First-principles data

When a substitutional Zn impurity at the Ga site (ZnGa) (3-fold site) in BaGa$_{6}$Mg$_{2}$ (space group Immm) (1 in 24) is calculated with LDA (remark: doubtful: it includes the strain energy of another functional's geometry), the substitution energy is 0.3 eV.

We ran MACE-MPA-0 (machine-learned potential) on S substituting for O (site 5 of 5) in Y2Si2O7 (space group P21/m) (1 in 28) and found that its substitution energy is 3.8 eV.

We ran PBEsol on a substitutional Ni impurity at the Ru site (NiRu) in MgRu$_{2}$Sc$_{3}$ (space group P4/mmm) (1 in 8) and found that its substitution energy is 0.1 eV.

When a substitutional Mg impurity at the Zn site (MgZn) (8-fold site) in Ru$_{9}$Sb$_{8}$Zn$_{7}$ (space group Fm-3m) (1 in 7) is calculated with PBEsol, the substitution energy is 0.6 eV.